Simulation summary

crystal, case, method, remark, result
amorphous In-Ga-Zn oxide (In:Ga:Zn = 10:1:1), "O atom (bonded to 3 In at 2.07 to 2.09 Å), defect-free, quenched sample 6", HSE06 on r2SCAN geometries, such values missed their lab check; a learned potential made the glass, quadrupole coupling C_Q of ¹⁷O 5.22 MHz
"amorphous multicomponent oxide with In, Ga and Zn cations in a mole ratio of 1:4:1", "O atom (bonded to 2 Ga and 1 Zn; 3.44 Å from the defect) at an O vacancy (charge +2; the missing O was bonded to 3 Ga; nearest metals Ga at 1.6 Å, Ga at 2.3 Å, Ga at 3.0 Å, Ga at 3.2 Å and Ga at 3.3 Å)", r²SCAN, such values missed their lab check; a learned potential made the glass; includes a lasting rearrangement of the glass, quadrupole coupling C_Q of ¹⁷O 6.16 MHz; field-gradient asymmetry η 0.23
amorphous In-Ga oxide (In:Ga = 1:5), "O atom (bonded to 1 In and 2 Ga at 1.83 to 2.18 Å), defect-free, quenched sample 3", HSE06 on r2SCAN geometries, such values missed their lab check; a learned potential made the glass, quadrupole coupling C_Q of ¹⁷O 6.13 MHz
amorphous In-Zn mixed oxide with a molar In-to-Zn ratio of 5:1, "O atom (bonded to 4 In; 3.63 Å from the defect) at an O vacancy holding two H (charge +2; as one H on metal and a hydroxyl; the missing O was bonded to 3 In; nearest metals In at 2.0 Å, In at 2.3 Å, In at 2.7 Å, Zn at 2.8 Å and In at 3.5 Å)", LAK on r2SCAN geometries, such values missed their lab check; a learned potential made the glass, quadrupole coupling C_Q of ¹⁷O 2.42 MHz